Simulation summary

zinc-blende ZnS(110), with one H2S for each top Zn, a third of them split into SH and H, band of the rock of SH2 bonded to Zn (the lower in wavenumber of 2 such; 2 modes per cell) at the reacting site after the step S-H* + MoO2Cl2 → S-MoO2Cl* + HCl, 1.2 nm² cell | DFT (PBEsol) (remark: not checked against measurements; the product may have lower forms) | surface-normal component of the infrared intensity per cell 0.2 km/mol
Al (space group Fm-3m), randomly placed Re atoms on Al sites, 2.9 per 100 lattice sites | DFT (PBEsol) | closest Re···Re contact 3.11 angstrom | shortest Re–Al distance 2.62 angstrom | closest Al···Al contact 2.63 angstrom
β-Si3N4(0001) with 6.0 NH2 and 6.0 NH per nm², after adding 2.7 HCl per nm², one impact of a neutral 50 eV Ar atom, incident along the normal, on a line that passes 1.67 Å from Cl 1.9 Å above the top and 1.51 Å from H 0.5 Å above the top, slab at 0 K, depths below the host's highest atom, negative above it | r²SCAN molecular dynamics (remark: one trajectory, not a mean) | distance from the impinging particle to its closest neighbor after 0.8 fs of simulation time 3.69 angstrom | distance from the impinging particle to its closest neighbor after 5 fs of simulation time 3.13 angstrom | distance from the impinging particle to its closest neighbor after 9.2 fs of simulation time 2.61 angstrom | distance from the impinging particle to its closest neighbor after 13.4 fs of simulation time 2.18 angstrom | distance from the impinging particle to its closest neighbor after 17.7 fs of simulation time 1.95 angstrom | distance from the impinging particle to its closest neighbor after 22.2 fs of simulation time 2.03 angstrom
bare β-Mo2N(001), ordered monolayer of the phosphonic acid C18H39O3P (R-PO(OH)2 → RPO3H* + ½ H2, R = octadecyl), 3.69 molecules per nm², 2 per cell | rev-vdW-DF2 (remark: this kind of calculation missed its lab check; r2SCAN+rVV10's magnetism here may be an artefact; such changes were mostly too negative; protons moved, so the layer isn't quite the equation's product) | WF shift vs. uncoated substrate -1.18 eV
a-In–Ga–Zn–O with cation ratio In:Ga:Zn = 2:1:1, In atom (bonded to 5 O; 3.54 Å from the defect) at an O vacancy with one H 2.6 Å away (charge -1; as H on metal; the missing O was bonded to 2 In and 2 Zn; the metals nearest to the vacant site are Zn at 1.6 Å, In at 1.9 Å, In at 2.1 Å, Zn at 2.5 Å and Zn at 3.5 Å) | r2SCAN meta-GGA (remark: not checked against measurements; a learned potential made the glass; metals trap two of the electrons, and in HSE06 such forms are almost never as stable as charge +1; without the cell's charged background, about 0.2 eV higher per unit of positive charge; with the core hole its sign may differ) | In 1s binding energy shift without final-state effects, relative to the In average in the defect-free film 0.28 eV | change in the atom's initial-state In 1s binding energy on introducing the defect -0.05 eV
a-In–Ga–Zn–O with cation ratio In:Ga:Zn = 3:2:1, In atom (bonded to 6 O at 2.11 to 2.42 Å), defect-free, quenched sample 7 | HSE06 on r²SCAN geometries (remark: such values missed their lab check, which had only other elements; a learned potential made the glass) | C_Q(¹¹⁵In) -107 MHz
amorphous Ga-Zn oxide (Ga:Zn = 2:1), 12 O atoms (those within 4 Å of the defect) at an O vacancy (charge +2; the missing O was bonded to 2 Ga and 1 Zn; nearest metals Ga at 1.9 Å, Ga at 2.1 Å, Zn at 2.5 Å, Ga at 3.4 Å and Ga at 3.5 Å) | r2SCAN meta-GGA (remark: not checked against measurements; a learned potential made the glass; without the cell's charged background, about 0.2 eV higher per unit of positive charge) | site-averaged initial-state O 1s CLBE shift relative to the same sites without the defect 0.42 eV
interstitial Co in organosilicate glass (SiCOH), CH3/Si = 1/3, charge -1, Fermi level at mid-gap, mean over cells' lowest sites | DD-PBE0 on r²SCAN geometries (remark: not checked against measurements; the glass is a bond-switching model) | solution energy relative to an isolated Co atom 2.82 eV